Relaxed structures from a DFT study of P on C's site at the Si core of the basal 90° Shockley partial in SiC (P63mc)

They can include metastable forms and reference structures, such as a clean host or a free molecule. Learned potentials proposed many of the starting structures, and made any amorphous part.

The defect in the dipole's cell (C447PSi448, charge -1), relaxed in r2SCAN:
896
Lattice="19.5527 -20.1928 -1.5565 17.7566 20.1928 1.5522 0 0 12.3107" pbc="T T T"
C 8.89 -5.503 -0.064
C 17.582 -17.962 -0.014
Si 19.373 -17.339 -0.007
C 19.458 -15.447 -0.011
Si 15.945 -14.791 -0.01
Si 21.245 -14.827 -0.013
C 15.976 -12.9 -0.011
C 21.288 -12.922 -0.013
Si 14.21 -12.273 -0.011
Si 19.516 -12.289 -0.012
Si 24.855 -12.317 -0.021
C 14.206 -10.399 -0.013
C 19.522 -10.395 -0.013
C 24.866 -10.404 -0.016
Si 12.431 -9.789 -0.015
Si 17.743 -9.765 -0.012
Si 23.079 -9.768 -0.015
Si 28.437 -9.777 -0.018
C 12.412 -7.915 -0.02
C 17.719 -7.872 -0.013
C 23.064 -7.861 -0.014
C 28.449 -7.85 -0.012
Si 8.884 -7.352 -0.036
Si 14.171 -7.282 -0.014
Si 19.487 -7.241 -0.011
Si 24.841 -7.238 -0.014
Si 30.239 -7.215 -0.017
C 14.128 -5.404 -0.011
C 19.431 -5.35 -0.01
C 24.807 -5.332 -0.01
C 30.268 -5.293 -0.019
Si 10.644 -4.887 -0.021
Si 26.63 -4.853 0.017
Si 5.41 -4.811 -0.022
Si 15.872 -4.746 -0.009
Si 21.193 -4.706 -0.012
Si 32.09 -4.689 -0.012
C 10.652 -3.056 -0.011
C 5.492 -2.925 -0.02
C 15.77 -2.855 -0.002
C 21.07 -2.808 -0.014
C 32.175 -2.783 -0.015
Si 13.985 -2.252 0.001
Si 3.792 -2.235 0.01
Si 19.25 -2.193 -0.009
Si 30.397 -2.098 -0.028
Si 24.388 -2.03 -0.003
C 13.78 -0.365 0.025
C 19.043 -0.307 -0.004
C 36.016 -0.303 -0.005
P 26.55 -2.654 0.112
C 4.056 -0.345 0.071
Si 5.932 0.245 0.123
Si 11.987 0.229 0.069
Si 27.171 0.535 0.373
Si 9.402 0.205 1.2
C 8.072 -3.027 1.361
Si 25.073 0.53 1.403
C 8.966 2.094 1.412
C 20.234 -17.979 1.533
C 22.122 -15.466 1.529
C 16.81 -15.428 1.528
Si 23.921 -14.853 1.522
Si 18.588 -14.809 1.527
C 13.33 -12.878 1.529
C 18.628 -12.911 1.527
C 23.957 -12.941 1.521
Si 16.861 -12.28 1.527
Si 22.181 -12.299 1.526
C 11.55 -10.408 1.525
C 16.862 -10.396 1.526
C 22.191 -10.397 1.527
C 27.542 -10.418 1.522
Si 9.774 -9.806 1.523
Si 15.086 -9.775 1.526
Si 20.408 -9.763 1.527
Si 25.761 -9.768 1.525
C 9.765 -7.941 1.51
C 15.062 -7.892 1.524
C 20.389 -7.862 1.527
C 25.764 -7.845 1.527
Si 11.53 -7.324 1.524
Si 16.823 -7.255 1.527
Si 22.163 -7.23 1.526
Si 27.564 -7.231 1.546
C 6.258 -5.455 1.514
C 11.508 -5.463 1.527
C 16.769 -5.37 1.529
C 22.114 -5.332 1.526
Si 8.03 -4.876 1.456
Si 13.241 -4.786 1.527
Si 18.522 -4.725 1.529
Si 23.885 -4.681 1.53
Si 29.4 -4.669 1.538
C 2.892 -2.87 1.54
C 13.166 -2.895 1.539
C 18.405 -2.831 1.533
Si 6.373 -2.357 1.525
Si 11.394 -2.31 1.524
Si 16.603 -2.214 1.54
Si 21.892 -2.166 1.545
Si 33.133 -2.17 1.529
C 21.672 -0.282 1.53
C 33.368 -0.28 1.504
Si 19.876 0.337 1.541
Si 35.167 0.341 1.524
Si 29.957 0.426 1.54
C 14.377 2.178 1.548
C 19.712 2.228 1.541
C 24.908 2.384 1.549
Si 5.18 2.795 1.542
Si 10.749 2.756 1.514
Si 16.147 2.824 1.544
Si 21.455 2.877 1.541
Si 31.866 2.902 1.543
C 5.25 4.696 1.535
C 10.688 4.658 1.529
C 16.065 4.714 1.541
C 21.391 4.759 1.546
C 31.927 4.787 1.545
Si 7.056 5.304 1.508
Si 12.469 5.313 1.537
Si 17.835 5.358 1.542
Si 28.427 5.459 1.548
C 7.081 7.225 1.525
C 12.446 7.224 1.54
C 17.798 7.253 1.542
C 23.118 7.288 1.547
C 28.428 7.324 1.543
Si 10.657 7.848 1.536
Si 16.013 7.87 1.542
Si 21.342 7.891 1.544
Si 26.653 7.918 1.548
C 10.662 9.765 1.54
C 16.009 9.765 1.543
C 21.33 9.768 1.542
C 26.645 9.779 1.538
Si 14.232 10.401 1.542
Si 19.559 10.398 1.543
Si 24.869 10.385 1.539
C 14.255 12.307 1.545
C 19.574 12.288 1.544
C 24.867 12.252 1.534
Si 16.044 12.93 1.545
Si 21.349 12.901 1.541
C 16.101 14.823 1.548
C 21.392 14.781 1.542
Si 17.896 15.451 1.549
C 27.576 -5.319 1.563
C 23.724 -2.777 1.551
C 29.509 -2.76 1.561
C 11.152 -0.421 1.59
C 1.347 -0.315 1.55
C 16.384 -0.329 1.557
Si 3.154 0.305 1.568
Si 14.564 0.286 1.581
C 3.355 2.194 1.55
C 30.093 2.306 1.562
Si 26.663 2.996 1.605
C 26.664 4.85 1.574
Si 23.145 5.409 1.551
C 18.011 17.346 1.555
Si 16.264 17.997 1.552
Si 27.815 -1.998 1.809
C 6.746 -0.522 1.758
C 28.187 -0.178 1.775
C 8.277 -0.527 2.471
Si 8.808 -2.356 2.904
Si 8.883 -7.339 3.044
C 8.879 -5.479 3.018
Si 10.618 -4.831 3.048
Si 24.676 -2.106 3.044
C 24.399 -0.23 3
C 30.834 -0.242 3.027
Si 22.541 0.369 3.049
Si 7.941 2.718 2.971
C 7.955 4.64 3.025
C 17.579 -17.962 3.067
Si 19.368 -17.341 3.067
C 19.456 -15.446 3.067
Si 15.953 -14.782 3.067
Si 21.244 -14.823 3.067
C 15.981 -12.895 3.068
C 21.286 -12.92 3.064
Si 14.213 -12.276 3.069
Si 19.515 -12.288 3.066
Si 24.857 -12.317 3.058
C 14.208 -10.402 3.066
C 19.521 -10.394 3.066
C 24.868 -10.403 3.063
Si 12.434 -9.794 3.064
Si 17.742 -9.766 3.066
Si 23.085 -9.758 3.064
Si 28.439 -9.776 3.066
C 12.418 -7.925 3.058
C 17.718 -7.872 3.066
C 28.454 -7.854 3.08
C 23.077 -7.844 3.064
Si 14.173 -7.282 3.062
Si 19.486 -7.241 3.066
Si 24.86 -7.201 3.065
Si 30.243 -7.215 3.076
C 14.131 -5.405 3.062
C 19.431 -5.351 3.068
C 24.835 -5.282 3.063
C 30.274 -5.297 3.086
Si 5.411 -4.817 3.064
Si 15.871 -4.745 3.068
Si 21.193 -4.707 3.069
Si 32.1 -4.701 3.076
Si 26.631 -4.629 3.078
C 5.498 -2.94 3.072
C 10.574 -2.936 3.054
C 15.766 -2.852 3.076
C 21.059 -2.814 3.078
C 32.212 -2.806 3.086
C 26.59 -2.687 3.111
Si 3.788 -2.246 3.08
Si 13.976 -2.247 3.084
Si 19.247 -2.195 3.077
Si 30.463 -2.107 3.094
C 13.695 -0.365 3.138
C 3.974 -0.35 3.11
C 19.034 -0.311 3.073
C 36.005 -0.3 3.076
Si 5.765 0.242 3.144
Si 0.508 0.325 3.095
Si 17.237 0.314 3.085
Si 32.577 0.369 3.056
C 6.068 2.131 3.066
C 11.659 2.119 3.084
C 17.062 2.208 3.081
C 22.346 2.254 3.078
C 32.716 2.261 3.078
Si 2.487 2.829 3.09
Si 13.448 2.782 3.088
Si 18.816 2.848 3.078
Si 24.066 2.934 3.099
Si 34.492 2.876 3.079
Si 29.281 3.007 3.097
C 13.376 4.68 3.079
C 18.737 4.735 3.08
C 24.029 4.805 3.098
C 29.303 4.859 3.085
Si 9.758 5.274 3.063
Si 15.155 5.335 3.081
Si 20.497 5.38 3.083
Si 25.782 5.448 3.107
Si 31.076 5.441 3.084
C 9.761 7.203 3.074
C 15.123 7.238 3.081
C 20.462 7.267 3.083
C 25.77 7.315 3.091
Si 7.979 7.855 3.069
Si 13.335 7.858 3.081
Si 18.683 7.881 3.081
Si 23.995 7.906 3.085
Si 29.314 7.921 3.083
C 13.335 9.764 3.082
C 18.673 9.767 3.081
C 23.984 9.773 3.079
Si 11.557 10.413 3.08
Si 16.9 10.4 3.082
Si 22.213 10.393 3.08
C 11.575 12.336 3.084
C 16.922 12.298 3.083
C 22.218 12.272 3.079
Si 13.372 12.949 3.083
Si 18.702 12.92 3.083
Si 23.992 12.87 3.072
C 13.419 14.849 3.085
C 18.757 14.808 3.086
Si 20.542 15.43 3.084
Si 15.23 15.467 3.087
C 15.339 17.364 3.088
Si 18.916 17.983 3.094
Si 11.817 0.22 3.185
C 27.525 2.395 3.157
Si 27.891 0.6 3.479
Si 8.337 0.214 4.293
C 8.058 -3.006 4.495
Si 29.982 0.547 4.486
C 8.795 2.08 4.501
C 20.233 -17.976 4.607
Si 22.039 -17.357 4.612
C 22.122 -15.463 4.603
C 16.808 -15.432 4.607
Si 23.919 -14.853 4.596
Si 18.588 -14.808 4.608
C 13.326 -12.887 4.608
C 18.627 -12.91 4.606
C 23.957 -12.94 4.597
Si 16.861 -12.28 4.607
Si 22.181 -12.296 4.602
C 11.551 -10.408 4.603
C 16.861 -10.395 4.606
C 22.192 -10.393 4.603
C 27.54 -10.417 4.599
Si 9.775 -9.807 4.598
Si 15.086 -9.773 4.604
Si 20.41 -9.76 4.604
Si 25.763 -9.757 4.601
C 9.766 -7.944 4.583
C 15.062 -7.889 4.603
C 20.393 -7.857 4.604
C 25.765 -7.831 4.604
Si 11.529 -7.322 4.588
Si 16.823 -7.255 4.604
Si 22.171 -7.221 4.604
Si 27.553 -7.189 4.611
C 6.258 -5.461 4.596
C 11.506 -5.457 4.58
C 16.769 -5.37 4.607
C 22.125 -5.321 4.604
C 27.546 -5.254 4.621
Si 8.021 -4.867 4.555
Si 13.246 -4.797 4.601
Si 18.523 -4.724 4.608
Si 23.904 -4.666 4.604
Si 29.352 -4.613 4.61
C 2.896 -2.865 4.62
C 13.179 -2.918 4.611
C 18.402 -2.832 4.614
C 23.809 -2.763 4.595
C 29.355 -2.634 4.608
Si 11.413 -2.364 4.624
Si 6.377 -2.297 4.607
Si 16.604 -2.215 4.616
Si 21.943 -2.167 4.602
Si 33.148 -2.171 4.615
C 1.364 -0.317 4.641
C 16.398 -0.329 4.623
C 21.684 -0.289 4.579
C 33.371 -0.28 4.611
Si 14.59 0.288 4.639
Si 19.883 0.331 4.601
Si 35.168 0.343 4.621
Si 25.11 0.399 4.601
C 3.368 2.189 4.634
C 14.392 2.181 4.622
C 19.713 2.224 4.615
C 24.95 2.294 4.631
C 30.147 2.398 4.625
Si 10.679 2.683 4.596
Si 5.202 2.782 4.629
Si 16.155 2.826 4.62
Si 21.456 2.87 4.616
Si 31.899 2.943 4.622
C 10.655 4.617 4.609
C 5.257 4.686 4.615
C 16.07 4.716 4.618
C 21.39 4.756 4.62
C 31.944 4.814 4.62
Si 7.063 5.289 4.586
Si 12.451 5.293 4.615
Si 17.838 5.359 4.619
Si 23.139 5.419 4.626
Si 28.428 5.453 4.634
C 7.083 7.218 4.604
C 12.438 7.212 4.617
C 17.799 7.254 4.62
C 23.115 7.293 4.624
C 28.428 7.321 4.624
Si 10.655 7.848 4.614
Si 16.014 7.871 4.619
Si 21.34 7.893 4.621
Si 26.653 7.917 4.627
C 10.663 9.764 4.618
C 16.009 9.766 4.62
C 21.328 9.77 4.619
C 26.645 9.777 4.615
Si 14.232 10.403 4.62
Si 19.558 10.398 4.62
Si 24.87 10.387 4.616
C 14.256 12.31 4.622
C 19.573 12.287 4.621
C 24.868 12.257 4.611
Si 16.044 12.931 4.623
Si 21.348 12.9 4.619
C 16.101 14.825 4.625
C 21.391 14.78 4.62
Si 17.897 15.453 4.626
C 18.01 17.35 4.632
Si 16.262 17.999 4.63
Si 27.387 -2.055 4.698
C 6.593 -0.402 4.687
Si 3.181 0.3 4.665
Si 26.663 2.987 4.678
C 26.661 4.844 4.651
C 11.022 -0.535 4.834
C 26.888 -0.223 4.802
C 9.481 -0.555 5.512
Si 8.973 -2.385 5.969
C 17.582 -17.963 6.142
Si 19.373 -17.339 6.148
C 19.458 -15.447 6.145
Si 15.944 -14.793 6.146
Si 21.245 -14.826 6.143
C 15.975 -12.901 6.144
C 21.288 -12.92 6.142
Si 14.21 -12.274 6.144
Si 19.516 -12.288 6.143
Si 24.855 -12.313 6.135
C 14.206 -10.399 6.142
C 19.522 -10.394 6.143
C 24.867 -10.399 6.139
Si 12.431 -9.789 6.141
Si 17.744 -9.764 6.143
Si 23.085 -9.756 6.141
Si 28.436 -9.768 6.138
C 12.411 -7.915 6.135
C 17.72 -7.871 6.143
C 23.078 -7.843 6.142
C 28.448 -7.839 6.144
Si 8.884 -7.352 6.119
Si 14.17 -7.282 6.141
Si 19.489 -7.239 6.144
Si 24.86 -7.198 6.142
Si 30.24 -7.211 6.138
C 8.89 -5.503 6.091
C 14.128 -5.405 6.144
C 19.434 -5.348 6.145
C 24.833 -5.284 6.148
C 30.27 -5.294 6.134
Si 10.644 -4.887 6.135
Si 5.41 -4.811 6.133
Si 15.871 -4.747 6.146
Si 21.199 -4.704 6.143
Si 32.09 -4.69 6.144
C 10.652 -3.056 6.144
C 5.492 -2.925 6.136
C 21.082 -2.808 6.141
C 32.177 -2.785 6.14
Si 19.26 -2.194 6.147
Si 30.391 -2.105 6.128
C 24.228 -0.255 6.101
C 30.654 -0.214 6.086
Si 22.483 0.356 6.127
Si 32.509 0.377 6.131
C 11.685 2.121 6.14
Si 7.95 2.72 6.089
C 7.958 4.642 6.125
Si 9.759 5.279 6.143
Si 7.979 7.856 6.146
Si 26.624 -4.622 6.179
C 15.767 -2.856 6.154
C 26.566 -2.691 6.238
Si 13.984 -2.253 6.156
Si 3.792 -2.235 6.165
Si 24.641 -2.108 6.165
C 13.779 -0.366 6.18
C 4.056 -0.345 6.226
C 19.048 -0.309 6.151
C 36.019 -0.303 6.152
Si 11.986 0.229 6.224
Si 0.503 0.327 6.167
Si 17.234 0.313 6.164
C 6.1 2.14 6.182
C 17.062 2.206 6.16
C 22.337 2.251 6.15
C 32.703 2.259 6.157
C 27.513 2.364 6.227
Si 13.46 2.795 6.152
Si 18.818 2.844 6.157
Si 24.058 2.939 6.153
Si 34.484 2.868 6.157
Si 29.272 2.956 6.178
C 13.381 4.688 6.154
C 18.738 4.732 6.158
C 24.026 4.809 6.158
C 29.294 4.827 6.17
Si 15.158 5.339 6.155
Si 20.498 5.376 6.159
Si 31.066 5.426 6.161
Si 25.782 5.451 6.182
C 9.761 7.206 6.151
C 15.125 7.24 6.157
C 20.463 7.265 6.16
C 25.769 7.316 6.168
Si 13.335 7.857 6.155
Si 18.683 7.88 6.159
Si 23.994 7.907 6.163
Si 29.314 7.922 6.161
C 13.337 9.762 6.157
C 18.674 9.767 6.159
C 23.984 9.773 6.156
Si 11.559 10.409 6.158
Si 16.901 10.4 6.159
Si 22.212 10.393 6.158
C 11.582 12.327 6.163
C 16.922 12.297 6.161
C 22.218 12.272 6.157
Si 13.376 12.946 6.164
Si 18.703 12.92 6.161
Si 23.992 12.867 6.152
C 13.426 14.844 6.168
C 18.758 14.809 6.163
Si 20.543 15.431 6.162
Si 15.234 15.466 6.167
C 15.349 17.363 6.172
Si 18.919 17.983 6.175
Si 5.932 0.245 6.278
Si 27.164 0.549 6.527
Si 9.402 0.205 7.355
C 8.072 -3.028 7.517
Si 8.03 -4.876 7.611
Si 25.076 0.537 7.557
C 8.966 2.095 7.567
C 20.234 -17.979 7.688
C 22.122 -15.466 7.684
C 16.809 -15.429 7.683
Si 23.921 -14.852 7.677
Si 18.587 -14.81 7.681
C 13.329 -12.879 7.684
C 18.628 -12.911 7.682
C 23.957 -12.94 7.675
Si 16.861 -12.281 7.682
Si 22.182 -12.297 7.679
C 11.55 -10.408 7.681
C 16.861 -10.396 7.681
C 22.193 -10.393 7.679
C 27.54 -10.417 7.674
Si 9.774 -9.806 7.678
Si 15.086 -9.775 7.681
Si 20.41 -9.761 7.681
Si 25.762 -9.759 7.678
C 9.765 -7.941 7.665
C 15.062 -7.892 7.679
C 20.392 -7.86 7.682
C 25.765 -7.833 7.681
Si 11.53 -7.324 7.68
Si 16.823 -7.255 7.682
Si 22.168 -7.225 7.681
Si 27.555 -7.196 7.684
C 6.258 -5.455 7.67
C 11.508 -5.463 7.683
C 16.769 -5.37 7.684
C 22.119 -5.328 7.683
C 27.564 -5.275 7.696
Si 13.24 -4.786 7.683
Si 18.522 -4.725 7.683
Si 23.894 -4.672 7.684
Si 29.393 -4.66 7.683
C 2.893 -2.87 7.697
C 13.165 -2.895 7.695
C 18.403 -2.832 7.683
C 23.774 -2.778 7.687
C 29.463 -2.76 7.682
Si 6.373 -2.357 7.681
Si 11.394 -2.31 7.679
Si 16.603 -2.215 7.693
Si 21.932 -2.168 7.682
Si 33.135 -2.172 7.68
Si 27.666 -2.087 7.724
C 11.152 -0.421 7.745
C 1.347 -0.315 7.707
C 16.384 -0.329 7.71
C 21.685 -0.287 7.683
C 33.372 -0.282 7.659
Si 3.154 0.305 7.724
Si 14.564 0.286 7.736
Si 19.885 0.334 7.693
Si 35.168 0.34 7.68
Si 29.935 0.405 7.683
C 3.356 2.194 7.706
C 14.377 2.178 7.703
C 19.716 2.226 7.695
C 30.085 2.295 7.713
C 24.904 2.391 7.706
Si 5.181 2.795 7.697
Si 10.749 2.756 7.67
Si 16.148 2.823 7.698
Si 21.461 2.87 7.693
Si 31.86 2.897 7.697
C 5.25 4.696 7.69
C 10.688 4.658 7.684
C 16.065 4.714 7.696
C 21.393 4.755 7.699
C 31.925 4.784 7.7
C 26.663 4.855 7.728
Si 7.056 5.304 7.663
Si 12.468 5.314 7.693
Si 17.835 5.357 7.696
Si 23.145 5.41 7.705
Si 28.427 5.46 7.704
C 7.08 7.225 7.681
C 12.445 7.225 7.695
C 17.798 7.252 7.697
C 23.118 7.288 7.702
C 28.428 7.326 7.699
Si 10.656 7.849 7.692
Si 16.014 7.87 7.697
Si 21.342 7.891 7.699
Si 26.653 7.918 7.704
C 10.661 9.767 7.695
C 16.01 9.764 7.698
C 21.33 9.768 7.697
C 26.645 9.779 7.693
Si 14.233 10.4 7.698
Si 19.559 10.398 7.698
Si 24.869 10.385 7.695
C 14.258 12.305 7.7
C 19.574 12.288 7.699
C 24.867 12.252 7.689
Si 16.045 12.929 7.701
Si 21.349 12.901 7.697
C 16.103 14.822 7.704
C 21.392 14.782 7.698
Si 17.898 15.451 7.704
C 18.014 17.345 7.711
Si 16.268 17.997 7.709
Si 26.657 3.002 7.756
C 6.746 -0.522 7.913
C 28.159 -0.233 7.883
C 8.277 -0.527 8.627
Si 8.808 -2.356 9.06
Si 7.941 2.718 9.126
C 17.578 -17.963 9.221
Si 19.367 -17.341 9.222
C 19.455 -15.447 9.222
Si 15.952 -14.783 9.222
Si 21.243 -14.823 9.221
C 15.981 -12.896 9.223
C 21.286 -12.92 9.218
Si 14.212 -12.276 9.224
Si 19.515 -12.288 9.221
Si 24.857 -12.317 9.211
C 14.208 -10.402 9.221
C 19.521 -10.394 9.22
C 24.867 -10.404 9.215
Si 12.434 -9.794 9.219
Si 17.742 -9.766 9.22
Si 23.085 -9.759 9.219
Si 28.438 -9.776 9.212
C 12.418 -7.925 9.213
C 17.718 -7.873 9.22
C 28.453 -7.854 9.214
C 23.077 -7.845 9.22
Si 8.883 -7.339 9.2
Si 14.173 -7.283 9.217
Si 19.486 -7.242 9.22
Si 24.86 -7.203 9.221
Si 30.242 -7.216 9.224
C 8.879 -5.479 9.174
C 14.131 -5.405 9.217
C 19.43 -5.352 9.222
C 24.834 -5.285 9.223
C 30.273 -5.3 9.232
Si 5.411 -4.817 9.219
Si 10.618 -4.831 9.203
Si 15.871 -4.745 9.223
Si 21.192 -4.707 9.219
Si 32.098 -4.701 9.226
Si 26.628 -4.629 9.22
C 5.498 -2.94 9.227
C 10.574 -2.937 9.21
C 15.766 -2.852 9.23
C 21.059 -2.815 9.211
C 32.204 -2.807 9.226
C 26.582 -2.691 9.186
Si 3.788 -2.246 9.236
Si 13.976 -2.247 9.238
Si 19.247 -2.195 9.221
Si 24.678 -2.106 9.189
Si 30.448 -2.112 9.206
C 19.033 -0.311 9.222
C 36.005 -0.3 9.232
C 24.4 -0.229 9.156
C 30.827 -0.249 9.169
Si 17.237 0.314 9.237
Si 22.541 0.37 9.204
Si 32.57 0.367 9.206
C 6.068 2.131 9.222
C 11.659 2.119 9.239
C 17.062 2.208 9.235
C 22.344 2.255 9.235
C 32.712 2.259 9.232
Si 2.487 2.829 9.246
Si 13.448 2.782 9.243
Si 18.816 2.848 9.231
Si 34.489 2.875 9.234
Si 29.278 3.003 9.246
C 7.955 4.64 9.18
C 13.376 4.68 9.234
C 18.738 4.735 9.234
C 29.302 4.856 9.239
Si 9.758 5.275 9.218
Si 15.155 5.335 9.236
Si 20.497 5.38 9.235
Si 31.074 5.439 9.238
C 9.76 7.204 9.229
C 15.123 7.238 9.236
C 20.462 7.267 9.237
C 25.771 7.314 9.247
Si 7.978 7.856 9.223
Si 13.335 7.858 9.236
Si 18.683 7.881 9.236
Si 23.995 7.906 9.241
Si 29.314 7.921 9.238
C 13.336 9.764 9.237
C 18.673 9.767 9.236
C 23.984 9.772 9.235
Si 11.558 10.413 9.234
Si 16.9 10.4 9.237
Si 22.213 10.393 9.236
C 11.577 12.335 9.236
C 16.922 12.297 9.239
C 22.218 12.272 9.235
Si 13.373 12.948 9.237
Si 18.703 12.92 9.239
Si 23.992 12.87 9.228
C 13.421 14.847 9.239
C 18.758 14.808 9.242
Si 20.542 15.429 9.239
Si 15.23 15.466 9.242
C 15.341 17.363 9.242
C 13.695 -0.365 9.293
C 3.975 -0.35 9.265
Si 5.765 0.242 9.3
Si 11.817 0.22 9.34
Si 0.508 0.325 9.251
C 27.521 2.395 9.299
Si 24.062 2.94 9.254
C 24.028 4.809 9.254
Si 25.783 5.447 9.263
Si 18.917 17.983 9.25
Si 27.885 0.594 9.583
Si 8.337 0.214 10.449
C 8.058 -3.007 10.65
Si 27.529 -1.981 10.628
Si 29.97 0.54 10.623
C 9.766 -7.944 10.738
Si 11.529 -7.322 10.743
Si 27.56 -7.225 10.748
C 11.507 -5.457 10.736
Si 8.021 -4.867 10.71
C 23.757 -2.766 10.726
C 29.391 -2.647 10.734
Si 21.901 -2.165 10.738
C 21.669 -0.285 10.73
Si 25.104 0.412 10.748
C 8.796 2.08 10.657
Si 7.063 5.289 10.741
C 20.232 -17.976 10.762
Si 22.039 -17.357 10.767
C 22.121 -15.463 10.758
C 16.808 -15.432 10.762
Si 23.919 -14.854 10.75
Si 18.588 -14.808 10.763
C 13.326 -12.887 10.763
C 18.628 -12.911 10.76
C 23.957 -12.941 10.751
Si 16.861 -12.28 10.761
Si 22.18 -12.299 10.756
C 11.551 -10.409 10.758
C 16.861 -10.395 10.76
C 22.19 -10.398 10.756
C 27.542 -10.419 10.751
Si 9.775 -9.807 10.753
Si 15.086 -9.773 10.759
Si 20.408 -9.763 10.759
Si 25.762 -9.767 10.754
C 15.061 -7.889 10.758
C 20.389 -7.86 10.759
C 25.764 -7.845 10.757
Si 16.822 -7.255 10.759
Si 22.165 -7.227 10.758
C 6.259 -5.461 10.752
C 16.769 -5.37 10.761
C 22.117 -5.327 10.76
C 27.556 -5.298 10.753
Si 13.247 -4.797 10.757
Si 18.522 -4.724 10.762
Si 23.892 -4.678 10.755
Si 29.36 -4.63 10.757
C 2.895 -2.865 10.776
C 13.18 -2.917 10.766
C 18.403 -2.831 10.764
Si 11.414 -2.364 10.779
Si 6.377 -2.297 10.763
Si 16.604 -2.214 10.769
Si 33.138 -2.17 10.762
C 6.593 -0.402 10.842
C 1.363 -0.317 10.797
C 16.398 -0.328 10.776
C 33.364 -0.28 10.763
Si 3.18 0.3 10.821
Si 14.59 0.288 10.793
Si 19.872 0.334 10.751
Si 35.165 0.342 10.775
C 3.368 2.189 10.789
C 14.392 2.181 10.776
C 19.708 2.226 10.769
C 24.946 2.3 10.786
C 30.141 2.391 10.776
Si 10.68 2.683 10.752
Si 5.201 2.782 10.784
Si 16.155 2.826 10.774
Si 21.449 2.878 10.768
Si 31.895 2.94 10.775
Si 26.665 2.978 10.831
C 10.655 4.617 10.764
C 5.257 4.686 10.769
C 16.07 4.716 10.773
C 21.388 4.76 10.774
C 26.663 4.838 10.807
C 31.942 4.811 10.775
Si 12.451 5.293 10.77
Si 17.838 5.36 10.773
Si 23.139 5.42 10.782
Si 28.429 5.451 10.788
C 7.083 7.217 10.758
C 12.439 7.212 10.772
C 17.799 7.254 10.775
C 23.115 7.294 10.78
C 28.428 7.319 10.779
Si 10.655 7.848 10.769
Si 16.014 7.871 10.774
Si 21.34 7.893 10.776
Si 26.654 7.916 10.782
C 10.663 9.765 10.772
C 16.009 9.766 10.775
C 21.328 9.77 10.775
C 26.645 9.777 10.771
Si 14.232 10.403 10.775
Si 19.558 10.398 10.776
Si 24.87 10.386 10.772
C 14.255 12.31 10.777
C 19.573 12.287 10.777
C 24.868 12.256 10.766
Si 16.044 12.931 10.778
Si 21.348 12.899 10.775
C 16.101 14.824 10.781
C 21.391 14.779 10.776
Si 17.896 15.453 10.781
C 18.01 17.35 10.788
Si 16.261 17.998 10.785
C 26.892 -0.199 10.935
C 11.023 -0.534 10.989
C 9.481 -0.555 11.667
Si 8.974 -2.385 12.124
C 24.181 -0.204 12.249
C 30.642 -0.209 12.241
Si 7.95 2.72 12.244
Si 0.501 0.327 12.321
Si 17.231 0.314 12.32
Si 22.442 0.388 12.279
Si 32.505 0.379 12.284
C 6.1 2.14 12.338
C 11.685 2.121 12.295
C 17.059 2.207 12.316
C 22.324 2.269 12.307
C 32.702 2.259 12.312
Si 13.461 2.794 12.307
Si 18.815 2.846 12.312
Si 24.056 2.94 12.309
Si 34.483 2.869 12.311
Si 29.274 2.952 12.333
C 7.958 4.642 12.28
C 13.381 4.687 12.309
C 18.737 4.733 12.313
C 24.025 4.808 12.315
C 29.294 4.824 12.325
Si 9.759 5.279 12.299
Si 15.158 5.339 12.31
Si 20.497 5.378 12.315
Si 25.783 5.446 12.338
Si 31.066 5.424 12.315
C 9.762 7.205 12.306
C 15.125 7.24 12.312
C 20.462 7.266 12.315
C 25.77 7.313 12.323
Si 7.98 7.854 12.3
Si 13.335 7.857 12.31
Si 18.683 7.881 12.314
Si 23.995 7.906 12.318
Si 29.314 7.921 12.316
C 13.336 9.763 12.312
C 18.673 9.767 12.315
C 23.984 9.772 12.312
Si 11.558 10.408 12.312
Si 16.9 10.4 12.315
Si 22.212 10.392 12.313
C 11.579 12.328 12.316
C 16.922 12.298 12.317
C 22.218 12.271 12.312
Si 13.374 12.946 12.318
Si 18.702 12.92 12.316
Si 23.992 12.867 12.307
C 13.423 14.846 12.322
C 18.757 14.809 12.319
Si 20.542 15.431 12.318
Si 15.231 15.467 12.321
C 15.342 17.364 12.325
Si 18.918 17.983 12.33
C 27.515 2.353 12.386
